Computed values

## 3C-silicon carbide, Cl incorporated on the C sublattice (Cl_{C}), 3C polytype, charge +2, spin 1/2, about Td symmetry, nucleus: C with 4 Si at 1.88 to 1.89 Å, 3.27 Å from the atom with the most spin, mean of 12 alike
DFT-HSE06 results
remark: the cell is far too small for this state
principal ¹³C hyperfine coupling constant of smallest magnitude: 2.75 MHz
intermediate-magnitude principal value of the ¹³C hyperfine tensor: 2.81 MHz
largest-magnitude principal component of the carbon-13 HFC tensor: 2.84 MHz
core-polarization correction to the ¹³C Fermi-contact hyperfine coupling: 0.30 MHz